Calculated properties

reaction Ru(dmbd)(CO)3* → Ru(dmbd)(CO)2* + CO* on Ru(10-15) precovered with 1.2 dmbd per nm², 1.69 nm² cell, dmbd: 2,3-dimethylbutadiene
functional: optB88-vdW//rev-vdW-DF2
remark: the same calculation in rev-vdW-DF2 missed its lab check on clean surfaces' barriers; the clean surface was searched harder than the layer; only an estimate, as no saddle converged; it binds differently on the clean surface
transition-state destabilisation relative to the clean surface, both energies referenced to the gas (positive = less stable): 0.62 eV

the reaction CH3CH2OH* → CH3CHOH* + H* on Rh(111) precovered with 1.9 acac per nm², 1.57 nm² cell, acac: acetylacetonate
functional: RPBE//rev-vdW-DF2
remark: the clean surface's cell may differ in width
transition-state destabilisation relative to the clean surface, both energies referenced to the gas (positive = less stable): 0.41 eV

SiH(CH3)3* → Si(CH3)3* + H* on Ir(111) precovered with 7.8 Cl/nm², 1.03 nm² of surface per periodic cell
functional: optB88-vdW//rev-vdW-DF2
remark: the same calculation in rev-vdW-DF2 missed its lab check on clean surfaces' barriers; the search may have missed a lower arrangement of the layer; the clean surface's value is doubtful
transition-state destabilisation relative to the clean surface, both energies referenced to the gas (positive = less stable): 0.35 eV